Calculated properties

compound & space group & system & method & remark & result \\
\hline
orthorhombic LaPtAl & Pnma, No. 62 & at the r2SCAN equilibrium geometry, lattice constants ordered b < a < c & hybrid DFT (HSE06) & - & G/A (ballistic) across (111) 0.244 ×10¹⁵ S/m² \\
orthorhombic LuZn$_2$ & Imma, No. 74 & r2SCAN-relaxed structure, a < b < c & DFT (r2SCAN) & - & G/A (ballistic) across (001) 0.450 ×10¹⁵ S/m²; G/A (ballistic) across (100) 0.591 ×10¹⁵ S/m²; G/A (ballistic) across (010) 0.531 ×10¹⁵ S/m²; G/A (ballistic) across (110) 0.590 ×10¹⁵ S/m²; G/A (ballistic) across (101) 0.572 ×10¹⁵ S/m²; G/A (ballistic) across (011) 0.518 ×10¹⁵ S/m² \\
cubic Li$_2$CdGe & Fm$\bar{3}$m, No. 225 & r2SCAN-relaxed structure & DFT-PBEsol & the lattice has imaginary phonons at 295 K in one or more functionals & G/A (ballistic) across (001) 0.624 ×10¹⁵ S/m²; G/A (ballistic) across (110) 0.685 ×10¹⁵ S/m²; G/A (ballistic) across (111) 0.692 ×10¹⁵ S/m² \\
orthorhombic SrAuCd & Pnma, No. 62 & at the r2SCAN equilibrium geometry, lattice constants ordered b < a < c & DFT-PBEsol & - & G/A (ballistic) across (001) 0.374 ×10¹⁵ S/m²; G/A (ballistic) across (100) 0.359 ×10¹⁵ S/m²; G/A (ballistic) across (010) 0.447 ×10¹⁵ S/m²; G/A (ballistic) across (110) 0.460 ×10¹⁵ S/m²; G/A (ballistic) across (101) 0.365 ×10¹⁵ S/m²; G/A (ballistic) across (011) 0.446 ×10¹⁵ S/m² \\
orthorhombic Ca$_2$Ni$_3$Ge$_2$ & Pmma, No. 51 & r2SCAN-relaxed structure, b < c < a & DFT-PBEsol & - & G/A (ballistic) across (111) 0.458 ×10¹⁵ S/m² \\
hexagonal HfBeSi & P6$_3$/mmc, No. 194 & r2SCAN-relaxed structure & LAK & - & G/A (ballistic) across (0001) 0.181 ×10¹⁵ S/m²; G/A (ballistic) across (10$\bar{1}$0) 0.178 ×10¹⁵ S/m²; G/A (ballistic) across (11$\bar{2}$0) 0.176 ×10¹⁵ S/m²; G/A (ballistic) across (10$\bar{1}$1) 0.180 ×10¹⁵ S/m² \\
orthorhombic Y$_2$Ni$_2$Ga & Immm, No. 71 & r2SCAN-relaxed structure, a < b < c & DFT (r2SCAN) & - & G/A (ballistic) across (001) 0.506 ×10¹⁵ S/m²; G/A (ballistic) across (100) 0.598 ×10¹⁵ S/m²; G/A (ballistic) across (010) 0.339 ×10¹⁵ S/m²; G/A (ballistic) across (110) 0.542 ×10¹⁵ S/m²; G/A (ballistic) across (101) 0.616 ×10¹⁵ S/m²; G/A (ballistic) across (011) 0.399 ×10¹⁵ S/m² \\
orthorhombic YNiGa & Pnma, No. 62 & at the r2SCAN equilibrium geometry, lattice constants ordered b < a < c & hybrid DFT (HSE06) & - & G/A (ballistic) across (001) 0.356 ×10¹⁵ S/m²; G/A (ballistic) across (100) 0.462 ×10¹⁵ S/m²; G/A (ballistic) across (010) 0.508 ×10¹⁵ S/m²; G/A (ballistic) across (110) 0.516 ×10¹⁵ S/m²; G/A (ballistic) across (101) 0.433 ×10¹⁵ S/m²; G/A (ballistic) across (011) 0.478 ×10¹⁵ S/m² \\